DFT results

Task: estimate the detailed balance with unit sticking on optB88-vdW//rev-vdW-DF2 result for Si₂Cl₆* on Si-terminated t-MoSi₂(112) (remark: the same calculation in rev-vdW-DF2 missed its lab check on binding energies).
Answer: lg(k_des/s⁻¹) at T = 200 °C 9.8, lg(k_des/s⁻¹) at T = 300 °C 11.0 and lg(k_des/s⁻¹) at T = 400 °C 11.8

Task: estimate the detailed balance with unit sticking on RPBE//rev-vdW-DF2 result for IrF₄/IrSi(011), Si-terminated, axes b < a < c (remark: the same calculation in rev-vdW-DF2 missed its lab check on binding energies; some starts fell apart, so it may be short-lived).
Answer: lg(k_des/s⁻¹) at T = 200 °C -15.9, lg(k_des/s⁻¹) at T = 300 °C -10.2 and lg(k_des/s⁻¹) at T = 400 °C -6.1